thermal ALD of TiAl on Al-terminated γ-TiAl(110) from TiCpCl3, then Al(N(CH3)2)3, then H2, doses: 10 Pa for 2 s then 100 Pa for 10 s then 100 Pa for 10 s, with 5 s purges
functional: a mean-field microkinetic model on optB88-vdW//rev-vdW-DF2 (worse than guessing on published processes)
remark: this model missed its lab check; the model has no sink for the precursor's carbon, so any that stays limits growth; saturation is unsure, as dense layers rebuild the surface; no growth of TiAl, with solid TiC favoured; that may be false, as this functional puts deposition too far uphill
net growth per cycle (GPC) of Al at 100 °C: 0.00 atoms/nm²
net growth per cycle (GPC) of Ti at 100 °C: 0.00 atoms/nm²
net growth per cycle (GPC) of Al at 200 °C: 0.00 atoms/nm²
net growth per cycle (GPC) of Ti at 200 °C: 0.00 atoms/nm²

bilayer of MoSSe (S-Mo-Se from the bottom) on WSe2 in AbA AcA stacking, sites lettered from the bottom, anions in capitals, strained to a common lattice
functional: HSE06-D3(BJ) on r²SCAN+rVV10 geometries
remark: not checked against measurements
electrostatic potential step Δφ across the slab (vacuum above minus below): 735.8 mV

aqueous cleavage of the Si-O bond of Si(OSi(OH)3)2(OH)-OSi(OH)3 (a cluster model of SiO2) by HF, 3 further explicit waters, etchant at 1 mol/L, associative path
functional: PBE0-D3(BJ)/SMD//B3LYP-D4
remark: this method missed its lab check; the change with temperature is unreliable
log10 of the Eyring rate constant per bond (s⁻¹) at 80 °C and 1 M etchant: 2.0

amorphous In-Ga-Zn-O (In:Ga:Zn = 5:1:3), Zn atom (bonded to 4 O; 3.84 Å from the defect) at an O vacancy (charge 0; the missing O was bonded to 4 In; nearest metals In at 1.8 Å, In at 2.2 Å, In at 2.3 Å, In at 2.5 Å and In at 3.7 Å)
functional: HSE06 on r²SCAN geometries
remark: such values missed their lab check; a learned potential made the glass
C_Q(⁶⁷Zn): 23.7 MHz

reaction Co(Me-amd)2(g) → Co(s) + 2 CH3NCNCH3(g) + C2H4(g) + H2(g), Me-amd: N,N'-dimethylacetamidinate
functional: RPBE//rev-vdW-DF2
remark: this method missed its lab check, putting depositions too far uphill
E_elec(products) − E_elec(reactants): 1.60 eV
ΔG at 200 °C with each gas at 1 bar: -0.85 eV
ΔG at 300 °C with each gas at 1 bar: -1.29 eV
ΔG at 400 °C with each gas at 1 bar: -1.73 eV

solid Zn(C9H16NO)2 (C9H16NO has SMILES CCCCN=C(C)C=C(C)[O-]), molecular crystal, space group P-1, 2 formula units per primitive cell
functional: rev-vdW-DF2
remark: this method missed its lab check on differences between like compounds
ΔZPE of sublimation: -4.6 kJ/mol

the transition state in the aqueous cleavage of the B-O bond of [BF3-OH]⁻ by HF with H3O⁺, 3 further explicit waters, etchant at 1 mol/L, its parts already together, direct path with no adduct; at this point: B-F forms, B-O breaks and H transfer
functional: ωB97M-V/SMD//B3LYP-D4
Wiberg bond order between the central B and the leaving O: 0.11
central B atomic charge (IAO): 1.16 e
IAO charge on the leaving O: -0.72 e
Wiberg index for the partially formed B-F bond: 0.12

otherwise H-covered In0.25Ga0.75N(0001), reaction NH3(g) + CH3* → NH2* + CH4(g) (exchange with a surface group; the molecule's H atom bonds to the surface group's C atom, and the rest of the molecule stays on the surface) at a surface Ga atom, H on three top atoms in four, a neighbouring Ga bears H, 1.11 nm² cell
functional: r²SCAN+rVV10
remark: one random arrangement of the alloy
d(H–C) at the TS (bond formed): 1.29 Å
d(N–H) at the TS (bond cleaved): 1.51 Å
d(Ga–C) at the TS (bond cleaved): 2.24 Å
lower bound on the size of the imaginary frequency along the reaction coordinate at the TS: 1016 cm-1

pair of neutral P and S atoms in vacuum, lowest electronic state found, relative to the separate atoms
functional: scalar-relativistic r²SCAN
remark: not checked against measurements
interatomic potential at 1.5 Å: 0.643 eV
interatomic potential at 1.6 Å: -2.155 eV
interatomic potential at 1.8 Å: -4.400 eV

tetragonal (P42/nmc) Hf0.5Zr0.5O2 with Gd on 6.25% of the cation sites, Sc on 6.25% of the cation sites and compensating vacancies on 3.12% of the O sites, stress-free, one quasi-random Hf14Zr14Gd2Sc2O62 cell
functional: r²SCAN+rVV10
average Bader charge per Gd atom: 2.22 e
average Bader charge per Hf atom: 2.73 e
average Bader charge per Zr atom: 2.69 e
average Bader charge per Sc atom: 2.13 e
average Bader charge per O atom: -1.36 e

sphalerite-type AlN with Sc occupying 4.17% of the cation sublattice, stress-free, one quasi-random Al46Sc2N48 cell
functional: HSE06 on r²SCAN+rVV10 geometries
remark: not checked against measurements
E − Ewz: 58.6 meV per formula unit

isolated slab with 8 metal-atom layers built from bulk ferroelectric Pca21 ZrO₂ in the (101) orientation, polar axis c, at +3% biaxial strain, with 1 × (OH⁻ added on the positive face and H⁺ added on the negative face) per 39 Å² cell
functional: one-shot HSE06 on r²SCAN+rVV10 orbitals and geometries
remark: not checked against measurements
γ_surf (mean of both faces, relative to the equally strained crystal and free H2O at 0 K): 1.1 J/m²
energy relative to the bulk monoclinic (P21/c) phase without strain and free H2O at 0 K: 462.1 meV per cation
energy of the equally strained parent crystal relative to the unstrained bulk monoclinic (P21/c) phase: 126.4 meV per cation
reaction energy ΔE per +/− charge pair deposited on the surfaces of the adsorbate-free slab, with H₂O as reactant (negative if downhill): -2.031 eV

scission of surface-bound CH₂CCHCCH into surface-bound CH₂CCHC and CH on the Al termination of θ-CuAl₂(001)
functional: harmonic transition-state theory on RPBE//rev-vdW-DF2
log10 of the forward rate constant in s⁻¹ at 200 °C: 0.0
log10 of the forward rate constant in s⁻¹ at 300 °C: 2.3
log10 of the forward rate constant in s⁻¹ at 400 °C: 4.0
log10 of the reactive uptake coefficient per gas-surface collision at T = 300 °C: 0.0

gas-phase dissociative electron attachment e⁻ + BCl2(OtBu) → BCl(OtBu) + Cl⁻
functional: ωB97M-V//ωB97X-D3(BJ)
remark: not checked against measurements
thermochemical onset at 0 K: 1.57 eV

α-Al2O3 (space group R-3c), Hf on Al's site next to interstitial O, charge +1, C1 symmetry
functional: RPBE at r²SCAN's lattice
d(O–O) at the defect: 1.431 Å

Ge (space group Fd3̄m), in tension along [110], other stresses relaxed
functional: DFT (r2SCAN)
tensile modulus at low strain: 135 GPa

amorphous In-Ga-Zn-O (In:Ga:Zn = 3:1:2), In atom (neighbours O at 2.07, 2.08, 2.13, 2.20, 2.30 and 2.57 Å; nearest metal Ga at 3.34 Å; 2.49 Å from the defect) at interstitial H (charge +1; as a hydroxyl; nearest metals Zn at 2.4 Å, In at 2.5 Å, In at 2.7 Å, Ga at 3.0 Å and In at 3.0 Å)
functional: DFT (r2SCAN)
remark: not checked against measurements; a learned potential made the glass; without the cell's charged background, about 0.2 eV higher per unit of positive charge; with the core hole its sign may differ
ΔEB(In 1s, initial state) with respect to the pristine-film In average: -0.07 eV
initial-state In 1s core-level binding energy shift relative to the same atom in the defect-free structure: 0.35 eV

amorphous SiO₂ surface with an OH density of 4.1 nm⁻², (1,3-cyclohexadiene)(p-cymene)ruthenium adsorbed on a full inhibitor layer of acetic acid (bound by AcOH + OH* → C2H3O2* + H2O; 3.4 per nm²), 1.45 nm² cell, gas at 10 Pa
functional: transition-state theory on r²SCAN+rVV10
remark: not checked against measurements; one patch of a glass that a learned potential made; the slab has a lower form; with estimated vibrations
log10 θeq of the intact molecule at 250 °C, neglecting reactions: -7.5

clean (0001) surface of Ru, reaction MoCl4* → MoCl3* + Cl* (further dissociation; following MoCl5 → MoCl4* + Cl*; the grafted Mo is bonded to one Ru of the surface), 1.01 nm² cell
functional: rev-vdW-DF2//r²SCAN+rVV10
remark: not checked against measurements; other bonds change too
ΔE‡_rev: 0.62 eV

amorphous Ga₂O₃, O atom (neighbours Ga at 1.86 Å (which has 4 O), Ga at 1.89 Å (5 O), Ga at 2.09 Å (5 O)), defect-free, quenched sample 3, 1 eV broadening, energy scale calibrated to ZnO's measured peak
functional: r²SCAN with half a core hole
remark: not checked against measurements; a learned potential made the glass
O K-edge XAS peak cross-section (1st of 2 peaks): 1.24 Mb
maximum cross-section σ_max of O K-edge absorption peak 2 of 2: 1.12 Mb

the reaction AlClF* → AlCl* + F* on Al/Co-terminated CoAl(110)
functional: rev-vdW-DF2
remark: this method puts whole depositions too far uphill
ΔE_rxn (species adsorbed separately): 0.55 eV

bare TiN(100) surface, reaction [C6H6N]* + Ru(tmm)(CO)3 → [C6H6N]Ru(tmm)(CO)2* + CO (Ru(tmm)(CO)3 = tricarbonyl(trimethylenemethane)ruthenium) at a full inhibitor layer of aniline (bound by aniline → C6H6N* + ½ H2; 4.5 per nm²), 1.78 nm² cell
functional: optB88-vdW//r²SCAN+rVV10
remark: not checked against measurements; from a constrained structure, not a true saddle
apparent activation energy relative to the separated reactants: 5.27 eV

pair of neutral P and Zn atoms in vacuum, lowest electronic state found, relative to the separate atoms
functional: scalar-relativistic ωB97M-V
remark: not checked against measurements
interatomic potential at 0.5 Å: 876.8 eV
interatomic potential at 0.6 Å: 505.0 eV
interatomic potential at 0.7 Å: 284.1 eV
interatomic potential at 0.8 Å: 164.3 eV
interatomic potential at 0.9 Å: 99.76 eV
interatomic potential at 1 Å: 63.38 eV

gaseous IrO⁺, quintet, cation of: iridium monoxide
functional: B2GP-PLYP-D3(BJ)//ωB97X-D3(BJ)
remark: the singlet is spin-contaminated, so the true gap may differ much
electronic energy difference (singlet minus quintet): 0.45 eV

MoBr₄ + SiCl₃ → MoBr₃ + SiBrCl₃ reaction with all species adsorbed on Si-terminated Mo₃Si(110)
functional: r²SCAN+rVV10//rev-vdW-DF2
remark: the same calculation in rev-vdW-DF2 missed its lab check
activation energy relative to the separately adsorbed reactants: 0.84 eV

amorphous HfO2 with 6.7 OH per nm², reaction [C2H5O]* + HfI4 → I* + [C2H5O]HfI3 at a full inhibitor layer of ethanol (bound by EtOH + OH* → C2H5O* + H2O; 5.9 per nm²), 1.19 nm² cell
functional: HSE06-D3(BJ)//r²SCAN+rVV10
remark: not checked against measurements; in the adsorbed product the ligand only bridges to the surface; one patch of a glass that a learned potential made
adsorbed-product state energy with respect to the isolated reactants: -1.05 eV

the reaction Rh(acac)(cod)* → Rh(cyclo[CH2CH2CHCHCH2CHCHCH])(acac)* + H* on Rh(211), acac: acetylacetonate, cod: 1,5-cyclooctadiene
functional: optB88-vdW//rev-vdW-DF2
remark: the same calculation in rev-vdW-DF2 missed its lab check
Ea from the adsorbed reactant: 0.78 eV
apparent activation energy relative to the gas-phase reactant: -2.24 eV

wz-Ga₀.₇₅Sc₀.₂₅N with a cation-site Al concentration of 33.3%, stress-free, one quasi-random Ga20Al16Sc12N48 cell, single domain
functional: DFT (r2SCAN)
remark: not checked against measurements
piezoelectric coefficient e33: 1.75 C/m2
piezoelectric coefficient e31: -0.57 C/m2
piezoelectric coefficient e15: -0.26 C/m2
effective thin-film piezoelectric coefficient e31,f: -1.37 C/m2

a shorted capacitor of wurtzite Al0.67Sc0.33N (0001) between Ti-ended TiN(111) electrodes, 8 cation planes thick, ordered alloy with zigzag chains of the rarer cation, rock-salt TiN strained to fit the film, abrupt single-domain model, with 2/3 N added for each outermost cation at its top interface, polarized away from the top interface
functional: PBEsol on r²SCAN+rVV10 geometries
remark: not checked against measurements; the electrode is strained by up to 5.6%; an electrode reconstructed
out-of-plane internal field E_int in the film (positive if parallel to the polarization): -1.2 MV/cm

intermetallic SrNiIn₄ (space group Cmcm), r2SCAN structure, axes a < c < b
functional: LAK
ballistic conductance per unit area across the (111) plane: 0.511 ×10¹⁵ S/m²

pair of neutral Co and Re atoms in vacuum, lowest electronic state found, head-on collision, by centre-of-mass energy
functional: scalar-relativistic r²SCAN
remark: not checked against measurements
distance of closest approach at 300 eV: 0.848 Å
distance of closest approach at 1000 eV: 0.644 Å
distance of closest approach at 3000 eV: 0.469 Å

oxygen interstitial (O_i) in low-density amorphous InGaZnO₄, density 4.75 g/cc, at a site where it rests at charge 0 as a peroxide ion, with O bonded to Ga at 1.91 Å, Zn at 2.03 Å, and O bonded to Ga at 1.89 Å, Zn at 2.20 Å
functional: DD-PBE0
remark: a learned potential made the glass; not checked against measurements, and a related check on crystals missed; a single hole may be bound too weakly; one site in one model; a lower form of another sort isn't counted
correlation energy U including structural relaxation: -1.09 eV